Computed values

Within HSE06-D3//r²SCAN+rVV10, EtSH adsorbed on Si(100)-(2×1), with one Br on each dimer atom (coverage 0.85 per nm², intact) (remark: not checked against measurements) is found to have an adsorption energy (negative if bound) of -0.34 eV.
Within r²SCAN+rVV10//rev-vdW-DF2, Ni(acac)2 adsorbed on Al/Ni-terminated NiAl(110) precovered with 1.8 CH3CH(CH2)CH3 per nm² (1.64 nm² cell, acac: acetylacetonate) (remark: the same calculation in rev-vdW-DF2 missed its lab check on clean surfaces) is found to have an adsorption energy (negative if bound) of -2.44 eV and a change in adsorption energy from the clean surface (positive if weaker) of -0.09 eV.
CH₂CHCHCH₂-precovered Ru(0001) (2.0 CH₂CHCHCH₂ per nm²) with adsorbed N₂ (1.02 nm² cell) was studied in rev-vdW-DF2 (remark: this method missed its lab check on clean surfaces), where its adsorption energy (negative if bound) equals -0.83 eV and its change in adsorption energy from the clean surface (positive if weaker) equals -0.09 eV.
Within rev-vdW-DF2, Si₂H₆ adsorbed on an Ir(111) slab already carrying 2.5 Me-amd per nm² (1.61 nm² cell, Me-amd: N,N'-dimethylacetamidinate) (remark: this method missed its lab check on clean surfaces; it may split as it lands) is found to have an adsorption energy (negative if bound) of -0.44 eV.
TiI₄ adsorbed on the clean m-HfO₂(1̄11) surface (coverage 0.76 per nm², intact) was studied in r²SCAN+rVV10 (remark: not checked against measurements; at best metastable, as a reacted form is lower in r2SCAN+rVV10), where its adsorption energy (negative if bound) equals -3.23 eV.
Within optB88-vdW//rev-vdW-DF2, SiH₄ adsorbed on Si-terminated PtSi(011) (axes b < a < c) carrying 6.3 preadsorbed Cl per nm² (1.58 nm² cell) (remark: the same calculation in rev-vdW-DF2 missed its lab check on clean surfaces) is found to have an adsorption energy (negative if bound) of -0.26 eV and a change in adsorption energy from the clean surface (positive if weaker) of 0.02 eV.
SiF₂ on Pt(111) was studied in optB88-vdW//rev-vdW-DF2 (remark: the same calculation in rev-vdW-DF2 missed its lab check), where its adsorption energy (negative if bound) equals -3.28 eV and its formation energy (against HF(g), SiH4(g) and H2(g)) equals -4.47 eV.
Within r²SCAN+rVV10//rev-vdW-DF2, Br(ads) on Al₃Ta(110) (Al termination, I precoverage 2.9 nm⁻²) (1.4 nm² cell) (remark: the same calculation in rev-vdW-DF2 missed its lab check on clean surfaces) is found to have an adsorption energy (negative if bound) of -3.22 eV and a change in adsorption energy from the clean surface (positive if weaker) of 0.24 eV.
Sc(N(CH3)2)3 adsorbed on Al/Sc-terminated Al3Sc(111) precovered with 10.3 H per nm² (2.03 nm² cell) was studied in r²SCAN+rVV10//rev-vdW-DF2 (remark: the same calculation in rev-vdW-DF2 missed its lab check on clean surfaces; the surface itself rearranges), where its adsorption energy (negative if bound) equals -2.20 eV and its change in adsorption energy from the clean surface (positive if weaker) equals 0.74 eV.
Within RPBE//rev-vdW-DF2, Ru(acac)3 adsorbed on Al-terminated RuAl(100) precovered with 22.3 Ru per nm² (1.61 nm² cell, acac: acetylacetonate) (remark: the same calculation in rev-vdW-DF2 missed its lab check on clean surfaces; the search may have missed a lower arrangement of the layer) is found to have an adsorption energy (negative if bound) of -3.05 eV.
SiH₃N(CH₃)₂/CO-covered δ-Ni₂Si(100) (b < a < c, Ni-terminated, 5.7 CO/nm²) (1.05 nm² cell) was studied in RPBE//rev-vdW-DF2 (remark: the same calculation in rev-vdW-DF2 missed its lab check on clean surfaces; the layer rearranges into a higher form than its reference, and a lower one may exist; an adsorbed state may be short-lived; it may split as it lands), where its adsorption energy (negative if bound) equals -0.42 eV and its change in adsorption energy from the clean surface (positive if weaker) equals 0.73 eV.
adsorbed NH₃ on CoAl(110) (mixed Al/Co termination, AlCl precoverage 6.6 nm⁻²) (0.91 nm² cell) was studied in r²SCAN+rVV10//rev-vdW-DF2 (remark: the same calculation in rev-vdW-DF2 missed its lab check on clean surfaces; the slab's lower magnetic state isn't used), where its adsorption energy (negative if bound) equals -0.99 eV and its change in adsorption energy from the clean surface (positive if weaker) equals 0.14 eV.
Within r²SCAN+rVV10//rev-vdW-DF2, HCHO adsorbate on D0₂₃-type ZrAl₃(110), Al termination (remark: the same calculation in rev-vdW-DF2 missed its lab check) is found to have an adsorption energy (negative if bound) of -1.95 eV and a formation energy (against CH4(g), H2O(g) and H2(g)) of 0.66 eV.
Within rev-vdW-DF2, adsorbed Rh(acac)3 on RhAl(110) (Al/Rh termination) (acac: acetylacetonate) (remark: this method missed its lab check) is found to have an adsorption energy (negative if bound) of -1.55 eV.
Within r²SCAN+rVV10, SiH(NMe2)3 adsorbed on Ge(100)-(2×1), with one OH and one H on each dimer, and every OH on the same side of the row (coverage 0.78 per nm², intact) (remark: not checked against measurements; at best metastable, as a reacted form is lower in r2SCAN+rVV10) is found to have an adsorption energy (negative if bound) of -0.85 eV.
Within ωB97M-V//r²SCAN+rVV10, NH₂ adsorbed on amorphous Si₃N₄ (F: 4.3 nm⁻², NH: 4.3 nm⁻²) (coverage 0.86 per nm², intact) (remark: not checked against measurements; one small patch, and a learned potential made the glass; the surface is metastable, as it has a lower form; a bond of the surface opens) is found to have an adsorption energy (negative if bound) of -1.52 eV.
SiHCl₃ adsorbate on CoSi₂(111) (Si termination) precovered with diisopropyl-diazabutadiene at 0.7 nm⁻² (1.49 nm² cell, iPr-dad: 1,4-diisopropyl-1,4-diazabutadiene) was studied in optB88-vdW//rev-vdW-DF2 (remark: the same calculation in rev-vdW-DF2 missed its lab check on clean surfaces), where its adsorption energy (negative if bound) equals -0.64 eV.
Within HSE06-D3//r²SCAN+rVV10, acetylacetone (enol) adsorbed on AlN(10-10), with one NH2 on each top Al and one H on each top N (coverage 1.08 per nm², intact) (remark: not checked against measurements; at best metastable, as a reacted form is lower in r2SCAN+rVV10) is found to have an adsorption energy (negative if bound) of -0.56 eV.
Si2H6 adsorbed on Ru/Si-terminated CsCl-type RuSi(110) precovered with 2.1 tmm per nm² (0.97 nm² cell, tmm: trimethylenemethane) was studied in rev-vdW-DF2 (remark: this method missed its lab check on clean surfaces; an adsorbate has partly split; it may split as it lands), where its adsorption energy (negative if bound) equals -2.66 eV and its change in adsorption energy from the clean surface (positive if weaker) equals 0.18 eV.
CH₃C(CH₂)CH₃ on Ni(111) was studied in r²SCAN+rVV10//rev-vdW-DF2 (remark: the same calculation in rev-vdW-DF2 missed its lab check), where its adsorption energy (negative if bound) equals -1.34 eV and its formation energy (against CH4(g) and H2(g)) equals 2.36 eV.
Within rev-vdW-DF2, Ni(CH₂CHCH₂)₂ on Ni/Si-terminated NiSi(111) with 2.6 preadsorbed H atoms/nm² (1.16 nm² cell) (remark: this method missed its lab check on clean surfaces; the layer rearranges into a higher form than its reference, and a lower one may exist) is found to have an adsorption energy (negative if bound) of -2.32 eV and a change in adsorption energy from the clean surface (positive if weaker) of 0.89 eV.
Mo(CO)6 adsorbed on hydroxylated wurtzite ZnO(0001), with 5.6 bridging OH per nm² (coverage 0.92 per nm², intact) was studied in HSE06-D3//r²SCAN+rVV10 (remark: not checked against measurements; the slab has an unscreened polarization field; a bond of the surface opens), where its adsorption energy (negative if bound) equals -1.62 eV.
Within ωB97M-V//r²SCAN+rVV10, dicobalt hexacarbonyl tert-butylacetylene adsorbed on chlorinated rutile TiO2(110), with 2.6 terminal Cl and 2.6 bridging Cl per nm² (coverage 0.44 per nm², intact) (remark: not checked against measurements; depends on the slab's thickness) is found to have an adsorption energy (negative if bound) of -1.54 eV.
Within RPBE//rev-vdW-DF2, Ti(CH3CH(CH3)O)4 adsorbed on Si-terminated C54-TiSi2(111) precovered with 7.7 CH3 per nm² (1.82 nm² cell) (remark: the same calculation in rev-vdW-DF2 missed its lab check on clean surfaces; the surface itself rearranges; an adsorbed state may be short-lived) is found to have an adsorption energy (negative if bound) of 0.48 eV.